formula & space group & case & theory & remark & result \\
\hline
Ga2Al4AsSb5 & P3m1 & Pb substituting for Al (site 2 of 4), 1 in 16 & HSE06 hybrid DFT & doubtful & net μ_spin per cell 0.000 Bohr magnetons; maximum local spin moment 0.000 Bohr magnetons \\
TiHf2S4Se2 & - & ultrathin sheet & r2SCAN meta-GGA & - & a-axis lattice constant 3.620 Å; unit-cell edge length b 18.78 Å; out-of-plane distance between the outermost atoms 3.114 Å \\
Sr2N2Cl & C2/c & - & DFT (PBEsol) & - & lowest zone-centre optic mode frequency (negative when imaginary) 77.92 1/cm \\
ZrSc2N3 & Immm & - & SevenNet-l3i5 (machine-learned potential) & - & E_form -1.91 eV/atom \\
Hf3Cr3AsP2 & P-62m & - & vdW-DF & - & electronic density of states near the Fermi level (within about 0.4 eV) 0.712 states/eV per atom \\
HAlSO5 & C2/c & neutral H interstitial, 32-atom cell & DFT (PBEsol) & doubtful: the cell's symmetry or starting geometry may have kept it from a lower structure & theoretical widest DOS gap near the Fermi level EF 5.425 eV; theoretical energy of the lowest unoccupied state relative to the highest occupied state 0.000 eV \\
Cu4RuTa & F-43m & - & HSE06 hybrid DFT & doubtful: it includes the strain energy of another functional's geometry & E_form 0.03 eV/atom \\
Sn3As2Se6 & P-3 & Sb substituting for Sn (6-fold site), 1 in 9 & MACE-MPA-0 (machine-learned potential) & - & ΔE_sub 0.52 eV \\
Zr2Rh2In & P4/mbm & neutral Rh-on-In antisite, 30-atom cell, from the pure elements & r2SCAN meta-GGA & doubtful & E_form 0.45 eV \\
InAlGa2Mn2 & Amm2 & - & DFT (PBEsol) & - & bulk modulus B 102 GPa \\
Ni2LaMgSi2 & P-3m1 & (11-20)-oriented surface, 6.1 Å thick & HSE06 hybrid DFT & - & electronic density of states near the Fermi level (within about 0.2 eV) 0.482 states/eV per atom \\
Cu4Ni3Co & P-4m2 & substitutional manganese impurity at the cobalt site (Mn_{Co}), on 1 of 4 sublattice sites & DFT (PBEsol) & - & ΔE_sub -0.48 eV \\